First-principles data

Q: What does r2SCAN on HSE06 geometries give for Pt on Si's site next to interstitial O in diamond cubic Si (space group Fd-3m) (charge +1, spin 1/2, about Cs symmetry, nucleus: Si with 4 Si at 2.35 to 2.37 Å, 6.03 Å from the atom with the most spin, mean of 2 alike) (remark: probably depends on the cell's size)?
A: The net unpaired spin inside the atomic Voronoi polyhedron is 0.019 electrons.

Q: What does HSE06 ΔSCF on r2SCAN+rVV10 geometries give for a surface O atom (bonded to Si, and to Hf of the adsorbate; 0.3 Å below the adsorbate-free surface's top heavy atom) beside the adsorbed product of the step O-Hf(NEtMe)3* + N2H4 → O-Hf(NEtMe)2(NHNH2)* + HNEtMe (earlier: Hf(NEtMe)4 binds at O-H and loses NEtMe as HNEtMe) on α-cristobalite SiO2(101) with 4.9 single silanols per nm² (coverage 0.61 per nm²) (remark: its lab check passed, but had no case like this; the product may have lower forms)?
A: The O 1s XPS peak position on a binding-energy scale zeroed at the adsorbate-free surface's vacuum level and calibrated with one measured line is 536.52 eV and the binding energy offset of the oxygen 1s photoemission peak from the substrate's own peak is -1.43 eV.

Task: estimate the PBEsol result for wurtzite-type GaN with magnesium substituted on 8.33% and niobium on 4.17% of the cation sites (fully relaxed, single Ga₄₂Mg₄Nb₂N₄₈ SQS, single domain) (remark: the same calculation in r2SCAN+rVV10 missed its lab check).
Answer: piezoelectric strain constant d33 3.8 pm/V, piezoelectric strain constant d31 -1.8 pm/V, piezoelectric strain constant d15 -3.4 pm/V and substrate-clamped piezoelectric response d33,f along c 2.72 pm/V

Q: What does r2SCAN with HSE06 band edges give for vanadium (V, which isn't a vacancy) on Ga's site in ZnInGaO4 (space group R3m) (remark: this method missed its lab check on levels)?
A: The zero-phonon line for hole capture in charge state +1 is 1.70 eV, the lattice relaxation energy for hole capture by the +1 charge state is 0.78 eV, the average phonon energy for hole capture in charge state +1 is 76 meV, the Huang–Rhys factor S (lower bound, hole capture, q = +1) is 10.3, the classical barrier ΔE_b for non-radiative hole capture in the +1 charge state is 0.27 eV and the PL FWHM (300 K, hole capture, initial charge +1) is 0.60 eV.

Q: What does rev-vdW-DF2 give for RhCl(PF₃)(ads) on Rh(211) (remark: some starts fell apart, so it may be short-lived)?
A: The shortest adsorbate-surface Rh-Rh bond length is 2.61 angstrom, the shortest Cl–Rh bond length between adsorbate and surface is 2.33 angstrom, the rhodium–chlorine bond length in the adsorbate is 2.43 angstrom, the rhodium–phosphorus bond length in the adsorbate is 2.15 angstrom and the fluorine–phosphorus bond length in the adsorbate is 1.58 angstrom.

Task: estimate the HSE06+rVV10 on r2SCAN+rVV10 geometries result for single In atom on freestanding 1H-MoTe₂ monolayer with one Te vacancy in the top Te layer (remark: not checked against measurements; assumes that the spin changes freely).
Answer: penetration barrier from above, relative to the landing site 3.93 eV and energy barrier for penetration through the sheet from below, measured from the landing site 2.76 eV

Task: estimate the ωB97M-V//ωB97X-D3(BJ) result for gaseous IrCp(CO)(PF3) (name: carbonyl(cyclopentadienyl)(trifluorophosphine)iridium).
Answer: root-mean-square (RMS) radius of the orbital occupied by the extra electron in the geometry-optimized anion 2.2 angstrom

Task: estimate the r2SCAN with semicore states result for an O atom (bonded to 1 In, 1 Ga and 1 Zn at 1.86 to 2.03 Å) in amorphous 1:3:2 indium-gallium-zinc oxide (defect-free quenched configuration #1) (remark: such values missed their lab check; a learned potential made the glass).
Answer: ¹⁷O quadrupolar coupling constant C_Q 5.90 MHz

Task: estimate the rev-vdW-DF2 result for cyclo[CCHCHCHCHCH] adsorbed on Pt(111) (remark: this method missed its lab check).
Answer: ΔE_f [CH₄(g)/H₂(g) reference] 5.66 eV

Q: What does r2SCAN+rVV10//rev-vdW-DF2 give for Ti(N(CH3)2)2(C2H4)Cl adsorbed on Al-terminated γ-TiAl(110) (remark: the same calculation in rev-vdW-DF2 missed its lab check; the slab's lower magnetic state isn't used)?
A: The ΔE_f (vs. Ti(s), CH₄(g), NH₃(g), HCl(g), H₂(g)) is 1.61 eV.

Task: estimate the ωB97M-V/SMD//B3LYP-D4 result for acid hydrolysis of the Si–N bond in the silicon nitride cluster model Si(NHSiH₃)(NH₂)₂-NH₂ by H₃O⁺ in aqueous solution (3 additional explicit H₂O, etchant at 1 mol L⁻¹, associative reaction path) (remark: this method missed its lab check).
Answer: E_el(INT3, adduct) − E_el(separated reactants) -162.6 kJ/mol, electronic energy of TS4 (Si–N bond cleavage) relative to the separated reactants -117.7 kJ/mol and ΔE_elec of the product complex vs. separated reactants -202.4 kJ/mol

Task: estimate the r2SCAN+rVV10 result for the ligand transfer F* + BBr3 → Br* + BFBr2, which hands Br to a top Hf atom (originally bonded to 5 F and 3 O) on fluorinated monoclinic HfO2(-111), with 18.3 F per nm² (1.31 nm² cell) (remark: a surface atom is also pulled from its site; the product has a lower form; the starting site has a lower form; the surface is metastable, as it has a lower form).
Answer: r(Br–Hf) for the newly formed bond, product 2.44 angstrom

Task: estimate the HISS result for self-trapped holes (a peroxide at charge +2) in amorphous Ga-Zn oxide (Ga:Zn = 2:1) (on atoms within a few Å of an O site at the top of the valence band, originally bonded to Ga at 1.82 Å, Zn at 1.90 Å, Zn at 1.93 Å) (remark: a learned potential made the glass; not checked against measurements, and a related check on crystals missed; a single hole may be bound too weakly; one site in one model).
Answer: effective correlation energy U -1.16 eV

Q: What does r2SCAN-D4//ωB97X-D3(BJ) give for the gas-phase dissociative ionization e⁻ + ZrH(NHMe)3 → ZrH(NHMe)2 + NHMe⁺ (rearranged) + 2 e⁻ (remark: not checked against measurements)?
A: The thermochemical threshold at 0 K is 10.06 eV.

Q: What does HSE06+rVV10 on r2SCAN+rVV10 geometries give for one Ru atom on free-standing monolayer 1T-TiS2 with one S vacancy in the upper face (remark: the same calculation in r2SCAN+rVV10 missed its lab check; a lower state that displaces an atom of the sheet isn't counted)?
A: The E_b at the lowest-energy site, relative to the free atom (positive = bound) is 4.52 eV and the most favorable site energy, adatom on the perfect sheet as reference is -0.01 eV.

Q: What does PBEsol give for Mg substituting for Ru at the basal ⟨a⟩ edge dislocation in hexagonal ruthenium (Ru) (space group No. 194) (slip vector 1/3⟨11-20⟩, slip plane (0001), line sense along ⟨1-100⟩, linear defect density 1 per 9.3 Å)?
A: The d_NN(Mg) at the dislocation core is 2.56 angstrom, the Löwdin Q(Mg), core site is 1.13 e, the lowest-energy site to core center distance is 1.8 angstrom and the excess Voronoi cell volume at its preferred segregation site in the solute-free core is 8.9 %.

Q: What does r2SCAN+rVV10 give for polar orthorhombic (Pca21) HfO₂ with La on 6.25% of the cation sites and Mo on 3.12% of the cation sites (at zero stress, one Hf₂₉La₂MoO₆₄ SQS realization, spatially uniform switching, roles of polar and spacer layers exchanged) (remark: not checked against measurements; another path to the same state is lower)?
A: The transition-state energy for polarization switching, relative to the initial polar state is 75.7 meV per formula unit.

Q: What does r2SCAN+rVV10 give for a lone Mo adatom on the Ag-alloyed W(110) surface, with Ag in 25% of top-layer sites (remark: the added element's arrangement is assumed)?
A: The energy change on exchange with a surface atom is -2.005 eV.

Task: estimate the HSE06 result for H_i near the SiO₂/4H-SiC interface on the polar c-plane faces (0.6 Å into the amorphous SiO2 from interface 1, the Si face, (0001), of 4H-SiC against SiO2, bonded to 1 Si at charge +1, bonded to 1 Si at charge -1) (remark: one site in one model; this method missed its lab check).
Answer: A_iso(C1̄3) at the site of maximum spin density, q = 0 85.3 MHz

Q: What does PBEsol ΔSCF on r2SCAN+rVV10 geometries give for a C atom (bonded to 2 O and C, and to Si of the surface) of intact adsorbed acetic acid on bare NiSi(010), in the setting Pnma, whose b is the shortest axis (coverage 0.89 per nm²) (remark: not checked against measurements; the thin slab distorts; the surface is metastable, as it has a lower form; at best metastable, as a reacted form is lower)?
A: The C 1s core-level shift relative to C bonded to 2 O and one C in gas-phase AcOH after adding the work function of the adsorbate-free surface is -3.51 eV.

Q: What does optB88-vdW//rev-vdW-DF2 give for the surface reaction Al(CH₃)₂F_ads → Al(CH₃)₂_ads + F_ads on single-crystal Mo(110) (remark: this method puts whole depositions too far uphill; a pose with a barely broken bond is lower)?
A: The ΔE_rxn (species adsorbed separately) is 0.43 eV.

Task: estimate the binary-encounter-Bethe (BEB) theory on Hartree-Fock orbitals with an ωB97M-V threshold result for gaseous IrO2F2 (name: difluorodioxoiridium) (remark: not checked against measurements; its ionization threshold is unsure; Hartree-Fock's electronic state may differ from DFT's).
Answer: electron-impact TICS at 12 eV 0.0259 Å², electron-impact TICS at 15 eV 0.199 Å², electron-impact TICS at 20 eV 1.03 Å², electron-impact TICS at 30 eV 3.55 Å², electron-impact TICS at 50 eV 6.34 Å² and electron-impact TICS at 70 eV 7.52 Å²

Task: estimate the r2SCAN result for Mo on Cu's site in θ-CuAl2 (space group I4/mcm) (remark: not checked against measurements).
Answer: trace of the relaxation volume tensor 9.6 Å³, slope of the defect formation energy versus biaxial strain in the (001) plane (tensile positive) -99 meV/% and strain derivative of the defect formation energy under uniaxial tension along [100] -31 meV/%

Q: What does r2SCAN+rVV10//rev-vdW-DF2 give for SiBr₃Cl(ads) → SiBr₃(ads) + Cl(ads) on TiSi(210) (Si termination, b < c < a setting) (remark: not checked against measurements)?
A: The ΔE_rxn (species adsorbed separately) is -1.78 eV.